trigonal NaRbTeSe [P3m1]
functional: DFT-PBEsol
remark: without LO-TO splitting
top zone-centre optical mode: 143 cm-1

tetragonal Nb2NiRh3Al6 [I4mm]
functional: DFT (r2SCAN)
mean atomic volume: 14 Å³ per atom

rhombohedral Sc4Zn3Ga [R-3m]
functional: DFT-PBEsol
compression modulus: 85 GPa

cubic MnFe2Si [Fm-3m], +1.6% (110) biaxial strain
functional: hybrid DFT (HSE06)
calculated band-gap energy: 0.0 eV

Rb3InP2 [Ibam]
functional: optB86b-vdW
calculated min. direct gap: 0.484 eV

HfV2N [P4/nmm]
functional: DFT (r2SCAN)
remark: without LO-TO splitting
top zone-centre optical mode: 527 cm-1

orthorhombic Zr2Ni2Sn [Cmmm], +1.5% biaxial strain parallel to (010), zero out-of-plane strain
functional: SevenNet-l3i5 (machine-learned potential)
total energy per atom referenced to zero strain: 4.880 meV atom⁻¹
avg. in-plane stress (+ = tension): 2.866 GPa

monoclinic BaCaFe [P21/m]
functional: PBEsol+SOC
density of states N(E) averaged over approximately EF ± 0.2 eV: 1.213 states/eV per atom
largest on-site spin moment: 2.425 μB
largest orbital moment magnitude on any atom: 0.096 μB